Compound; Case; Functional; Remark; log10 of the equilibrium fractional coverage of the molecular (non-dissociated) precursor state at 250 °C, ignoring its reactions
amorphous SiO2 film surface with an areal OH density of 4.1/nm²; "HfI4 adsorbed on a full inhibitor layer of butylphosphonic acid (bound by BuPO3H2 + OH* → PC4H10O3* + H2O; 3.4 per nm²), 1.45 nm² cell, gas at 10 Pa"; transition-state theory on optB88-vdW//r2SCAN+rVV10; "not checked against measurements; one patch of a glass that a learned potential made; the slab has a lower form; with estimated vibrations"; 0.0